Simulation summary

According to TASK, L21 ZnNi2Ge (remark: not checked against measurements) has a ballistic conductance per area (across the (001) plane) of 1.05 ×10¹⁵ S/m², a ballistic conductance per area (across the (110) plane) of 1.04 ×10¹⁵ S/m², a ballistic conductance per area (across the (111) plane) of 1.05 ×10¹⁵ S/m² and a ballistic conductance per area (mean over all planes) of 1.04 ×10¹⁵ S/m². At the GGA-PBEsol level, InPdCa (Pnma) (r2SCAN structure, axes b < a < c) shows a ballistic conductance per area (across the (111) plane) of 0.521 ×10¹⁵ S/m². According to GGA-PBEsol, Pd2Ta (Immm) (remark: not checked against measurements) has a ballistic conductance per area (across the (111) plane) of 0.935 ×10¹⁵ S/m² and a ballistic conductance per area (mean over all planes) of 0.820 ×10¹⁵ S/m². At the r²SCAN + spin-orbit coupling level, Sn4NiLu (Cmmm) (r2SCAN structure, axes a < c < b) shows a ballistic conductance per area (across the (001) plane) of 0.387 ×10¹⁵ S/m², a ballistic conductance per area (across the (100) plane) of 0.451 ×10¹⁵ S/m², a ballistic conductance per area (across the (010) plane) of 0.167 ×10¹⁵ S/m², a ballistic conductance per area (across the (110) plane) of 0.447 ×10¹⁵ S/m², a ballistic conductance per area (across the (101) plane) of 0.409 ×10¹⁵ S/m² and a ballistic conductance per area (across the (011) plane) of 0.384 ×10¹⁵ S/m². According to r²SCAN, YHg3 (P63/mmc) (r2SCAN structure) has a ballistic conductance per area (across the (0001) plane) of 0.522 ×10¹⁵ S/m², a ballistic conductance per area (across the (10-10) plane) of 0.533 ×10¹⁵ S/m², a ballistic conductance per area (across the (11-20) plane) of 0.551 ×10¹⁵ S/m² and a ballistic conductance per area (across the (10-11) plane) of 0.541 ×10¹⁵ S/m². According to HSE, Os2LaSi2 (I4/mmm) (r2SCAN structure) has a ballistic conductance per area (across the (001) plane) of 0.617 ×10¹⁵ S/m², a ballistic conductance per area (across the (100) plane) of 0.352 ×10¹⁵ S/m², a ballistic conductance per area (across the (110) plane) of 0.357 ×10¹⁵ S/m², a ballistic conductance per area (across the (101) plane) of 0.404 ×10¹⁵ S/m² and a ballistic conductance per area (across the (111) plane) of 0.367 ×10¹⁵ S/m². According to LAK, Au2InGa2 (P63/mmc) (r2SCAN structure) has a ballistic conductance per area (across the (0001) plane) of 0.471 ×10¹⁵ S/m², a ballistic conductance per area (across the (10-10) plane) of 0.668 ×10¹⁵ S/m², a ballistic conductance per area (across the (11-20) plane) of 0.679 ×10¹⁵ S/m² and a ballistic conductance per area (across the (10-11) plane) of 0.656 ×10¹⁵ S/m². According to HSE, AlPd2Sr2 (Fdd2) (r2SCAN structure, axes c < a < b) has a ballistic conductance per area (across the (111) plane) of 0.213 ×10¹⁵ S/m².